Computed values

According to PBEsol, a sheet of SnS2 (+1.6% uniaxial strain along a shortest lattice vector, other dimensions held) has an energy relative to the unstrained cell of 1.931 meV/atom and a uniaxial stress, positive in tension of 1.132 N/m.